Simulation summary

With PET-MAD-S 1.6 (machine-learned potential), we obtain for orthorhombic AgInS in Cmme, #67 a heat of formation of -0.05 eV/atom.

Calculations on cubic PtBi (platinum monobismuthide) in Pm-3m, #221 with GGA-PBE (remark: doubtful: it includes the strain energy of another functional's geometry) yield a heat of formation of -0.03 eV/atom.

With GGA-PBE, we obtain for GaInBN3 in P3m1 (remark: doubtful: it includes the strain energy of another functional's geometry) a heat of formation of 0.03 eV/atom.

Calculations on monoclinic WHfO5 in Pm, #6 with rSCAN (remark: doubtful: it includes the strain energy of another functional's geometry) yield a heat of formation of -2.83 eV/atom.

With MACE-MPA-0 (machine-learned potential), we obtain for orthorhombic Sn3Ir2Fe in Cmmm, #65 a heat of formation of -0.13 eV/atom.

With SevenNet-0 (machine-learned potential), we obtain for Zr4RuPt3Si4 in Pm a heat of formation of -1.10 eV/atom.

With GGA-PBEsol, we obtain for rhombohedral InBNAs in R3m, #160 a heat of formation of -0.13 eV/atom.

Calculations on tetragonal NbCs3O8 in I-42m, #121 with r²SCAN+D3(BJ) (remark: doubtful: it includes the strain energy of another functional's geometry) yield a heat of formation of -1.57 eV/atom.

Calculations on rhombohedral ReMo in R-3m, #166 with PET-OMAD-S (machine-learned potential) yield a heat of formation of 0.22 eV/atom.

With DFT-LDA, we obtain for ScBN2 in P4/mmm a heat of formation of -0.54 eV/atom.

Calculations on orthorhombic Al2WB2 in Imm2, #44 with GGA-PBEsol yield a heat of formation of 0.12 eV/atom.

Calculations on α-cristobalite SiO2 in P41212 with r²SCAN (remark: doubtful: it includes the strain energy of another functional's geometry) yield a heat of formation of -3.04 eV/atom. Measurements on it find a formation enthalpy of -909 kJ/mol (α-cristobalite, 298 K).

Calculations on monoclinic Ni2TaTiSi4 in P2/m, #10 with vdW-DF-cx (remark: doubtful: it includes the strain energy of another functional's geometry) yield a heat of formation of -0.46 eV/atom.

Calculations on hexagonal ZrSi2C3 in P63mc, #186 with GGA-PBEsol yield a heat of formation of -0.04 eV/atom.

Calculations on rhombohedral ZrTaCN in R3m, #160 with GGA-PBEsol yield a heat of formation of -1.24 eV/atom.

With GGA-PBEsol, we obtain for trigonal ZnSiSb2 in P3m1, #156 a heat of formation of 0.22 eV/atom.